First-principles data

| Formula | Symmetry | System | Theory | Remark | Result |
|---|---|---|---|---|---|
| zinc-blende GaP | F-43m | Si on Ga's site next to a vacancy of P, charge +1, spin 1/2, about Cs symmetry, nucleus: Ga with 4 P at 2.35 to 2.39 Å, 3.91 Å from the atom with the most spin, mean of 2 alike | r²SCAN on HSE06 geometries | this charge is never the stable one | net spin on the atom (in its Voronoi cell) 0.024 electrons |
| Y/Ta co-doped orthorhombic Pbcn HfO2 with 6.25% Y and 6.25% Ta on the cation sites | - | clamped to the polar phase's (001) plane at -2% biaxial strain, in its own lowest orientation, one quasi-random Hf28Y2Ta2O64 cell | r²SCAN+rVV10 | - | mean Bader charge of Y 2.26 e; mean Bader charge of Hf 2.73 e; mean Bader charge of Ta 3.05 e; mean Bader charge of O -1.36 e |
| rearranged amorphous InGaZnO4 with OH, then modified by replacing OH with F (3.4 per nm²) | - | recoil ejection of InF from the surface, kick along the outward normal to the group InF as a whole, which has 4 In-O and 1 In-F bonds to the surface and whose In lies 1.99 Å below the highest atom, 1.16 nm² cell at 0 K | r²SCAN | a learned potential made the glass | mean Bader charge of the O bonded to it (before the kick) -1.28 e |
| TiB2 | P6/mmm | indium interstitial defect | RPBE on r²SCAN geometries | not checked against measurements; may not be converged with the cell's size; it pushes an atom of B off its site | solution energy (against bulk In) 13.39 eV |
| a bilayer of MoSSe (S-Mo-Se from the bottom) on MoSSe (Se-Mo-S from the bottom) in AbA BcB stacking | - | under a vertical pressure of 2 GPa, sites lettered from the bottom, anions in capitals | optB86b-vdW | not checked against measurements | electrostatic potential step (vacuum above minus below) -102.0 mV; interlayer shear mode of rigid layers 25.9 cm-1; interlayer breathing mode of rigid layers 44.3 cm-1; splitting of the top two valence bands at K 107 meV; mean electrostatic potential at the upper layer's atoms minus the lower's -99.5 mV |
| initially unterminated α-Al2O3(0001) carrying O-to-2 F replacements at 5.1 per nm² | - | recoil ejection of AlF from the surface, kick along the outward normal to the group AlF as a whole, which has 2 Al-O and 2 Al-F bonds to the surface and whose Al lies 1.15 Å below the highest atom, 1.37 nm² cell at 0 K, one trajectory after a recoil of 7.644 eV, the departing fragment being the kicked atoms with any ligands that hung on them, less any that have broken away | r²SCAN molecular dynamics | may be off, as the trajectory didn't conserve energy well | magnetic moment within the departing fragment's atomic spheres (at 231.74 fs) 0.00 μB |
| Hf–O bond cleavage in the hafnium silicate cluster model Hf(OSiH3)2(OH)–OSiH3 by HF with H3O⁺ in aqueous solution | - | 3 further explicit waters, etchant at 1 mol/L, its parts already together, a path on which the metal first binds the new group | ωB97M-V/C-PCM//B3LYP-D4 | this method missed its lab check; in ωB97M-V/SMD it lies below a neighboring minimum, so is no barrier from that side; includes the metal's uptake of water; the metal may hold too few waters; forms with a further bridge, which can be much lower, were left out | Gibbs energy of the second transition state relative to the separated reactants (H transfer, 25 °C) -112.9 kJ/mol |
| HfCp2Cl2 adsorbed on Si-terminated HfSi(210) (axes b < c < a) | - | - | rev-vdW-DF2 | - | shortest bond from adsorbate Hf to surface Si 2.92 Å; shortest bond from adsorbate Cl to surface Hf 2.53 Å; longest Hf-C bond length within the adsorbate 2.55 Å; longest C-C bond length within the adsorbate 1.43 Å; longest Hf-Cl bond length within the adsorbate 2.69 Å |